Computed values

r2SCAN+U run on α-Cu3V2O8 [P-1] finished: theoretical Kane energy E_P of the lowest direct interband transition = 0.05 eV, theoretical offset of the absorption edge above E_g = 0.04 eV, birefringence (λ = 589 nm) = 0.367, 589 nm refractive index = 2.64